{"formula": "Rh", "sg": "Fm-3m", "case": "r2SCAN structure", "xc": "r2SCAN + Boltzmann transport with a constant mean free path", "remark": "this method missed its lab check; the bands' parts of the mean Hall coefficient nearly cancel, so unequal scattering could change even its sign", "295 K ordinary Hall coeff. (low field, − for electrons, + for holes) [×10⁻¹⁰ m³/C]": 0.007}
{"formula": "BaCuSb", "sg": "P63/mmc", "case": "r2SCAN-relaxed structure", "xc": "LAK + Boltzmann transport with a constant mean free path", "remark": "the same calculation in r2SCAN missed its lab check; without dispersion, so weakly bound layers or chains may lie too far apart; its Fermi surface is small, so slight doping could change this greatly; it has a gap, or nearly one, in some functional, so may be no metal; the mean Hall coefficient's sign depends on the scattering that is assumed; so anisotropic that a polycrystal's value can lie far from the mean", "normal Hall coefficient at 295 K (low field along a, negative for n-type conduction) [×10⁻¹⁰ m³/C]": -169, "weak-field ordinary Hall constant at 295 K for a c-axis field (positive if hole-like) [×10⁻¹⁰ m³/C]": 278, "295 K ordinary Hall coeff. (low field, avg. over directions, − for electrons, + for holes) [×10⁻¹⁰ m³/C]": -19.9}
{"formula": "Ni2ZrAl", "sg": "Fm-3m", "case": "r2SCAN-relaxed structure", "xc": "r2SCAN + Boltzmann transport with a constant relaxation time", "remark": "this method missed its lab check on Hall coefficients for a constant mean free path; the lattice has imaginary phonons at 295 K in one or more functionals", "295 K ordinary Hall coeff. (low field, − for electrons, + for holes) [×10⁻¹⁰ m³/C]": 0.255}
{"formula": "LuPdGa", "sg": "Pnma", "case": "r²SCAN meta-GGA geometry, axes labelled c, a, b from longest to shortest", "xc": "r2SCAN with spin–orbit coupling + Boltzmann transport with a constant mean free path", "remark": "the same calculation in r2SCAN missed its lab check; a component's sign depends on the scattering that is assumed; may not be converged; so anisotropic that a polycrystal's value can lie far from the mean", "normal Hall coefficient at 295 K (low field along a, negative for n-type conduction) [×10⁻¹⁰ m³/C]": 0.728, "normal Hall coefficient at 295 K (low field along b, negative for n-type conduction) [×10⁻¹⁰ m³/C]": 0.242, "weak-field ordinary Hall constant at 295 K for a c-axis field (positive if hole-like) [×10⁻¹⁰ m³/C]": -0.477, "295 K ordinary Hall coeff. (low field, avg. over directions, − for electrons, + for holes) [×10⁻¹⁰ m³/C]": 0.164}
{"formula": "Y2Pd2In", "sg": "P4/mbm", "case": "r2SCAN-relaxed structure", "xc": "HSE06 + Boltzmann transport with a constant relaxation time", "remark": "the same calculation in r2SCAN missed its lab check on Hall coefficients for a constant mean free path; a component's sign depends on the scattering that is assumed", "normal Hall coefficient at 295 K (low field along a, negative for n-type conduction) [×10⁻¹⁰ m³/C]": -0.196, "weak-field ordinary Hall constant at 295 K for a c-axis field (positive if hole-like) [×10⁻¹⁰ m³/C]": -12.6, "295 K ordinary Hall coeff. (low field, avg. over directions, − for electrons, + for holes) [×10⁻¹⁰ m³/C]": -4.34}
{"formula": "Pd5HgP", "sg": "P4/mmm", "case": "r2SCAN structure", "xc": "LAK + Boltzmann transport with a constant mean free path", "remark": "the same calculation in r2SCAN missed its lab check; the mean Hall coefficient's sign depends on the scattering that is assumed", "normal Hall coefficient at 295 K (low field along a, negative for n-type conduction) [×10⁻¹⁰ m³/C]": 1.84, "weak-field ordinary Hall constant at 295 K for a c-axis field (positive if hole-like) [×10⁻¹⁰ m³/C]": 1.67, "295 K ordinary Hall coeff. (low field, avg. over directions, − for electrons, + for holes) [×10⁻¹⁰ m³/C]": 1.78}
{"formula": "ZrRhP", "sg": "Pnma", "case": "r²SCAN meta-GGA geometry, axes labelled c, a, b from longest to shortest", "xc": "HSE06 + Boltzmann transport with a constant mean free path", "remark": "the same calculation in r2SCAN missed its lab check; its Fermi surface is small, so slight doping could change this greatly; this method found a gap on its coarse mesh, which may be false; the mean Hall coefficient's sign depends on the scattering that is assumed", "normal Hall coefficient at 295 K (low field along a, negative for n-type conduction) [×10⁻¹⁰ m³/C]": 36.9, "normal Hall coefficient at 295 K (low field along b, negative for n-type conduction) [×10⁻¹⁰ m³/C]": -25.6, "weak-field ordinary Hall constant at 295 K for a c-axis field (positive if hole-like) [×10⁻¹⁰ m³/C]": 246, "295 K ordinary Hall coeff. (low field, avg. over directions, − for electrons, + for holes) [×10⁻¹⁰ m³/C]": 85.9}
{"formula": "C15 KBi2", "case": "r2SCAN-relaxed structure", "xc": "LAK + Boltzmann transport with a constant mean free path", "remark": "the same calculation in r2SCAN missed its lab check; without dispersion, so weakly bound layers or chains may lie too far apart", "295 K ordinary Hall coeff. (low field, − for electrons, + for holes) [×10⁻¹⁰ m³/C]": -0.598}